DFT results

1. bare Rh(111), surface Rh atom (bonded to 9 Rh, and to W of the adsorbate; level with the adsorbate-free surface's top heavy atom) beside reacted WCl6 (split into Cl5W (on Rh) and Cl (on Rh)), coverage 1.01 per nm²: RPBE ΔSCF on r2SCAN+rVV10 geometries (remark: its lab check passed, but had no case like this; other products may be lower) BE(Rh 3d5/2) relative to the Fermi edge with single-line experimental calibration 307.22 eV, ΔEB(Rh 3d5/2) relative to the substrate line 0.00 eV